First-principles data

When GaEt3 adsorbed on amorphous HfO2 with 6.7 F per nm² (coverage 0.84 per nm², intact) is calculated with r2SCAN+rVV10 (remark: one small patch, and a learned potential made the glass; the surface is metastable, as it has a lower form), the deformation energy of the surface is 0.29 eV, the adsorbate distortion energy is 0.46 eV, the adsorbate-surface interaction energy relative to the deformed fragments is -2.22 eV and the nonlocal dispersion contribution to the adsorption energy is -0.71 eV.